Compound	Case	Theory	Remark	Length of the O atom's shortest bond, to Ti [Å]	Bader charge of the O atom [e]
interstitial O in a stack of amorphous HfO2 and amorphous SiO2 between TiN(001) electrodes with 1.7 more O per nm²	3.2 Å inside the electrode from interface 1 (with the amorphous HfO2), 8.6×10¹³ per cm²	DFT (r2SCAN)	one site in one model	1.89	-1.15
O on N's site in a stack of monoclinic HfO2(010) between TiN(001) electrodes with 7.5 more O per nm²	at interface 1 in the electrode's terminating plane, bound to 5 Ti, defect density 9.4×10¹³ per cm²	DFT (r2SCAN)	one site in one model	2.01	-1.31